Calculated properties

crystal, space group, system, functional, result
ordered Hg0.5Zn0.5S, "P3m1, No. 156", at 8 GPa, DFT (LDA), lattice parameter a 3.762 Å; c 32.15 Å; ρ 6.955 g/cm³; mean nearest-neighbour (NN) spacing 2.299 Å; shortest Zn nearest-neighbour distance 2.220 Å; largest Zn–ligand distance in the first coordination shell 2.276 Å
BaSrTi2O6, P4/mmm, -1% uniaxial strain along [110], DFT-PBE, lattice parameter a 5.621 Å; c 3.992 Å; ρ 5.486 g/cm³; mean nearest-neighbour (NN) spacing 2.148 Å; shortest Ti nearest-neighbour distance 1.974 Å; largest Ti–ligand distance in the first coordination shell 2.000 Å